formula  case  theory  remark  G$_{ads}$ (harmonic), 10 Pa, 200 °C [eV]  G$_{ads}$ (harmonic), 10 Pa, 300 °C [eV]  G$_{ads}$ (harmonic), 10 Pa, 400 °C [eV]
N2O adsorbed on Co(0001)  -  r2SCAN+rVV10//rev-vdW-DF2  the same calculation in rev-vdW-DF2 missed its lab check on binding energies; some starts fell apart, so it may be short-lived  0.22  0.47  0.71
adsorbed CH$_{3}$CHCH$_{2}$ on W(110)  -  r2SCAN+rVV10//rev-vdW-DF2  the same calculation in rev-vdW-DF2 missed its lab check on binding energies  -0.91  -0.64  -0.36
NH$_{3}$ on a tetragonal MoSi$_{2}$(110) surface terminated by both Mo and Si atoms  -  optB88-vdW//rev-vdW-DF2  the same calculation in rev-vdW-DF2 missed its lab check on binding energies  -0.05  0.17  0.38
cyclo[C(CH$_{2}$CH$_{3}$)CH$_{2}$CH$_{2}$CH$_{2}$CH$_{2}$CH] surface species on molybdenum (111)  -  optB88-vdW//rev-vdW-DF2  the same calculation in rev-vdW-DF2 missed its lab check on binding energies  -0.07  0.23  0.52
SiH2I2 adsorbed on Cu(111)  -  RPBE//rev-vdW-DF2  the same calculation in rev-vdW-DF2 missed its lab check on binding energies; an adsorbate has partly split; some starts fell apart, so it may be short-lived  0.55  0.80  1.04
SiH$_{3}$F on Ni-terminated δ-Ni$_{2}$Si(100), axes b < a < c  -  rev-vdW-DF2  this method missed its lab check on binding energies  -0.61  -0.36  -0.12
HI(ads) on Mo$_{3}$Si(110) with Si termination  -  rev-vdW-DF2  this method missed its lab check on binding energies; some starts fell apart, so it may be short-lived  0.54  0.75  0.97
MoF$_{3}$(ads) on Mo$_{5}$Si$_{3}$(110) with Si termination  -  RPBE//rev-vdW-DF2  the same calculation in rev-vdW-DF2 missed its lab check on binding energies  -0.65  -0.36  -0.07
Al(N(CH3)2)Cl2 adsorbed on Al-terminated Al3Ta(110)  -  RPBE//rev-vdW-DF2  the same calculation in rev-vdW-DF2 missed its lab check on binding energies  -0.09  0.20  0.49
SiCl$_{2}$ adsorbed on Ru/Si-terminated CsCl-type RuSi(110)  -  optB88-vdW//rev-vdW-DF2  the same calculation in rev-vdW-DF2 missed its lab check on binding energies  -1.17  -0.92  -0.66
adsorbed SiF$_{2}$ on Ir(111)  -  optB88-vdW//rev-vdW-DF2  the same calculation in rev-vdW-DF2 missed its lab check on binding energies  -1.80  -1.55  -1.29
SiClF$_{3}$ adspecies on the Si-terminated (011) surface of PtSi (cell axes b < a < c)  -  r2SCAN+rVV10//rev-vdW-DF2  the same calculation in rev-vdW-DF2 missed its lab check on binding energies  0.84  1.06  1.29
CH$_{3}$NCCH$_{2}$(ads) on NiSi$_{2}$(111) with Si termination  -  RPBE//rev-vdW-DF2  the same calculation in rev-vdW-DF2 missed its lab check on binding energies  0.37  0.66  0.96
AlCl adsorbed on Rh(111)  -  RPBE//rev-vdW-DF2  the same calculation in rev-vdW-DF2 missed its lab check on binding energies  -1.69  -1.46  -1.23
HMe-amd adsorbed on Al/Co-terminated CoAl(110)  HMe-amd: N,N'-dimethylacetamidine  optB88-vdW//rev-vdW-DF2  the same calculation in rev-vdW-DF2 missed its lab check on binding energies  -0.21  0.12  0.44
SiCl$_{2}$(ads) on NbSi$_{2}$(10$\bar{1}$2) with Si termination  -  r2SCAN+rVV10//rev-vdW-DF2  the same calculation in rev-vdW-DF2 missed its lab check on binding energies  -1.06  -0.81  -0.56